Simulation summary

clean Ru(0001), C atom (in C8H24N4Ta; bonded to 3 H and N; one of 8 alike) of the adsorbed product of the step Ta(NMe2)5 → Ta(NMe2)4* + NMe2*, areal coverage of 0.99 per square nanometer
functional: r²SCAN on r²SCAN+rVV10 geometries
remark: the product may have lower forms
ground-state QTAIM charge of C: 0.25 e
Bader charge of C with the core hole (hole charge included): -0.81 e
increase in the adsorbate's Bader electron population with the core hole (an overestimate of the charge transfer): 0.67
range of initial-state C 1s core-level shifts among like atoms (max − min): 0.49 eV

α-cristobalite SiO2(101) with 4.9 single silanols per nm², C atom (in C4H11NSi; bonded to 2 H, N and C; one of 2 alike) of the adsorbed product of the step O-SiH2(NEt2)* + H → O-SiH(NEt2)* + H2 (earlier: SiH2(NEt2)2 binds at O-H and loses NEt2 as HNEt2), coverage 0.61 per nm²
functional: r²SCAN on r²SCAN+rVV10 geometries
remark: the product may have lower forms
ground-state QTAIM charge of C: 0.29 e
Bader charge of C with the core hole (hole charge included): -0.76 e
increase in the adsorbate's Bader electron population with the core hole (an overestimate of the charge transfer): 0.08
range of initial-state C 1s core-level shifts among like atoms (max − min): 0.34 eV